Calculated properties

α-Al2O3, complex formed by a La-on-Al substitution and a La-on-Al substitution (La_Al–La_Al), charge -1, spin 1/2, about C1 symmetry, nucleus: O with 3 Al at 1.79 to 1.98 Å and 1 La at 2.20 Å, 2.2 Å from the atom with the most spin by PBEsol on HSE06 geometries -> isotropic ¹⁷O hyperfine coupling a -45.4 MHz, axial ¹⁷O hyperfine coupling b (A∥ = a + 2b) -3.71 MHz, quadrupole coupling eQVzz/h of ¹⁷O 3.77 MHz, net spin on the atom (in its Voronoi cell) 0.066 electrons
monoclinic HfO2, complex formed by a C-on-O substitution and a Sr-on-Hf substitution (C_O–Sr_Hf), charge -1, spin 1/2, on the O site with 3 Hf at a mean 2.08 Å, about C1 symmetry, nucleus: O with 3 Hf at 2.06 to 2.09 Å, 2.75 Å from the atom with the most spin by HSE -> isotropic ¹⁷O hyperfine coupling a -14.2 MHz, axial ¹⁷O hyperfine coupling b (A∥ = a + 2b) -4.76 MHz, quadrupole coupling eQVzz/h of ¹⁷O 1.05 MHz, field-gradient asymmetry η 0.89, net spin on the atom (in its Voronoi cell) 0.031 electrons, net s spin on the atom (in its PAW sphere) 0.002 electrons
C-type Y2O3, complex formed by a Ge-on-Y substitution and an O interstitial (Ge_Y–O_i), charge 0, spin 1/2, on the Y site with 6 O at a mean 2.28 Å, about C1 symmetry, nucleus: O with 4 Y at 2.24 to 2.38 Å and 1 O at 2.56 Å, 2.56 Å from the atom with the most spin by DD-PBE0 on HSE06 geometries (remark: this charge is never the stable one) -> isotropic ¹⁷O hyperfine coupling a -13.8 MHz, axial ¹⁷O hyperfine coupling b (A∥ = a + 2b) -7.18 MHz, quadrupole coupling eQVzz/h of ¹⁷O -1.40 MHz, net spin on the atom (in its Voronoi cell) 0.038 electrons
monoclinic ZrO2 in P21/c, monoclinic, complex formed by an Al-on-Zr substitution and a F-on-O substitution (Al_Zr–F_O), charge +1, spin 1/2, on the O site with 3 Zr at a mean 2.09 Å, about C1 symmetry, nucleus: O with 4 Zr at 2.15 to 2.32 Å, 2.55 Å from the atom with the most spin by HSE (remark: a lower, rearranged state exists) -> isotropic ¹⁷O hyperfine coupling a -5.50 MHz, axial ¹⁷O hyperfine coupling b (A∥ = a + 2b) -3.79 MHz, quadrupole coupling eQVzz/h of ¹⁷O -0.85 MHz, field-gradient asymmetry η 0.66, net spin on the atom (in its Voronoi cell) 0.019 electrons, net s spin on the atom (in its PAW sphere) 0.001 electrons